Computed values

Compound  Symmetry  Functional  Result
Eu3Sc2O7  Cmc2_1  r2SCAN meta-GGA  spontaneous magnetization 0.45 T; degree of spin polarisation at the Fermi energy 16 %
Cs5RbH6  C2/m  r2SCAN+rVV10  effective mass of electrons at an angle of 12° to the normal of the ab plane 0.47 m0; effective mass m_n* for electrons 12° away from the a axis 0.49 m0; b-axis electron effective mass 0.50 m0
C8H4Cu3IN8  C2/m  r2SCAN+rVV10  electron effective mass 6.50 m0
FeAlSi  I4mm  r2SCAN meta-GGA  small-sphere absorption in water over the 400–700 nm range 5.0 μm²/μm³; small-sphere absorption in water over the 700–1350 nm range 3.9 μm²/μm³
ZrNi4Rh  F-43m  r2SCAN meta-GGA  zirconium electric field gradient (V_zz) 0.00 ×10²¹ V/m²; nickel electric field gradient (V_zz) 0.89 ×10²¹ V/m²; Ni quadrupolar asymmetry parameter η_Q 0.00; modulus of the nickel nuclear quadrupole coupling e²Qq/h 3.50 MHz; position of the highest-frequency peak in the nickel NQR spectrum 1.75 MHz; rhodium electric field gradient (V_zz) 0.00 ×10²¹ V/m²
RuAu5Zn6  Cmmm  r2SCAN meta-GGA  Re(ε) at 633 nm -8.5; optical dielectric constant (imaginary part, 633 nm) 15
Cs2CaNb2O7  I4/mmm  r2SCAN meta-GGA  shortest Nb–O bond length 1.85 Å; shortest Ca–O bond length 2.71 Å; shortest Cs–O bond length 2.91 Å
LiLa2US6  P2_1/c  r2SCAN meta-GGA  net magnetization 0.0 Bohr magnetons per atom